- ScTiAg4 (P4/mmm): r2SCAN density of states within about 0.2 eV of the Fermi energy 0.377 states/eV per atom, spin polarisation near the Fermi level 3.77 %, maximum site-projected spin moment 0.770 μB
- Zr2NbSe6 (C2/m), 2D form, 2L: rVV10 density of states within about 0.2 eV of the Fermi energy 0.404 states/eV per atom
- Tm2Pd2In (P4/mbm): r2SCAN+SOC density of states within about 0.2 eV of the Fermi energy 1.390 states/eV per atom, maximum site-projected spin moment 1.518 μB, magnitude of the largest atomic orbital magnetic moment 0.979 μB
- Mg2AuAg (Fm-3m), (110) face, film 9.2 angstroms in thickness: PBEsol density of states within about 0.2 eV of the Fermi energy 0.346 states/eV per atom
- Zr4GeC2S (P-6m2), (11-20) surface, 8.4 Å film: HSE06 density of states within about 0.2 eV of the Fermi energy 0.387 states/eV per atom
- MnFe3Ni (I4mm), (110) face, film 7.9 angstroms in thickness: WC density of states within about 0.2 eV of the Fermi energy 1.396 states/eV per atom, spin polarisation near the Fermi level -19.01 %, maximum site-projected spin moment 2.838 μB
- SrRu2SiP (I4mm): r2SCAN density of states within about 0.2 eV of the Fermi energy 0.427 states/eV per atom
- MgIn3Sn2 (Cmmm), (010) surface, 7.1 Å film: HSE06 (remark: doubtful) density of states within about 0.2 eV of the Fermi energy 0.485 states/eV per atom
- Ir4Rh3 (I4/mmm): r2SCAN density of states within about 0.2 eV of the Fermi energy 0.965 states/eV per atom
- TiW4 (I4/m), (110) surface, 14.9 Å film: PBEsol density of states within about 0.2 eV of the Fermi energy 0.750 states/eV per atom
- VMn5Ga4 (P4/mmm), (110) face, film 8.0 angstroms in thickness: PBEsol (remark: doubtful) density of states within about 0.2 eV of the Fermi energy 0.787 states/eV per atom, spin polarisation near the Fermi level -28.61 %, maximum site-projected spin moment 3.018 μB
- Mg3AuAg2 (P4/mmm), (101) surface, 9.3 Å film: HSE06 density of states within about 0.2 eV of the Fermi energy 0.318 states/eV per atom
- TaPt2Ni (Pmmn): r2SCAN+rVV10 density of states within about 0.2 eV of the Fermi energy 0.482 states/eV per atom
- Sc3ZnAl3Si2 (P-62m): WC density of states within about 0.2 eV of the Fermi energy 0.534 states/eV per atom
- Hf2TiN2 (C2/m), (001) surface, 11.3 Å film: PBEsol density of states within about 0.2 eV of the Fermi energy 0.584 states/eV per atom
- L12 ScRh3, (311) face, film 7.0 angstroms in thickness: HISS density of states within about 0.2 eV of the Fermi energy 0.547 states/eV per atom
- Cs2TaBr6 (P-3m1), (0001) face, film 18.8 angstroms in thickness: WC density of states within about 0.2 eV of the Fermi energy 1.012 states/eV per atom
- Mn2Fe2Co3 (I4/mmm), (001) face, film 9.9 angstroms in thickness: r2SCAN density of states within about 0.2 eV of the Fermi energy 0.607 states/eV per atom, spin polarisation near the Fermi level -54.68 %, maximum site-projected spin moment 3.923 μB
- Ru4PdSi5 (P4/mmm): r2SCAN density of states within about 0.2 eV of the Fermi energy 0.181 states/eV per atom
- Ni3Si (I4/mmm), (100) face, film 7.0 angstroms in thickness: LDA density of states within about 0.2 eV of the Fermi energy 1.030 states/eV per atom
- SrZn2 (P63/mmc), (10-10) face, film 10.0 angstroms in thickness: HSE12s density of states within about 0.2 eV of the Fermi energy 0.562 states/eV per atom
- ZnIn8 (I4/mmm), (110) surface, 14.0 Å film: PBEsol (remark: doubtful) density of states within about 0.2 eV of the Fermi energy 0.391 states/eV per atom
- Ir3RhIn4 (I4/mmm), (100) surface, 9.1 Å film: PBEsol density of states within about 0.2 eV of the Fermi energy 0.516 states/eV per atom
- VNbCSn (P-6m2): HSE06 density of states within about 0.2 eV of the Fermi energy 0.433 states/eV per atom